First-principles data

Calculations on the β-Al0.75In0.5Ga0.75O3/β-(Al0.75Ga0.25)2O3 heterojunction, coherently strained to (010)-oriented β-Al0.5Ga1.5O3 with a dielectric-dependent hybrid + SOC yield a conduction band offset E_c(β-(Al0.75Ga0.25)2O3) − E_c(β-Al0.75In0.5Ga0.75O3) of 1.63 eV, a calculated band gap of β-Al0.75In0.5Ga0.75O3 of 4.94 eV and a calculated band gap of β-(Al0.75Ga0.25)2O3 of 6.78 eV. With r2SCAN+rVV10, we obtain for TmMg(100) with a Pt(111) overlayer, coincidence cell 2 a separation work of 5.03 J/m², a shortest distance across the interface of 2.57 Å and a contact potential of 2.74 eV. Calculations on Sm2O2S(0001) with a LaTe(100) overlayer with r2SCAN+rVV10 yield a shortest distance across the interface of 2.27 Å and an interface dipole (ID) of 0.100 eV. With HSE06 + SOC, we obtain for the InAlP (In content 62.5%)/GaAsP (P content 6.25%) heterojunction, coherently strained to (001)-oriented GaAs a conduction band offset E_c(GaAs0.9375P0.0625) − E_c(In0.625Al0.375P) of -0.251 eV, a valence band offset E_v(In0.625Al0.375P) − E_v(GaAs0.9375P0.0625) of -0.580 eV, a calculated band gap of In0.625Al0.375P of 2.19 eV and a calculated band gap of GaAs0.9375P0.0625 of 1.35 eV.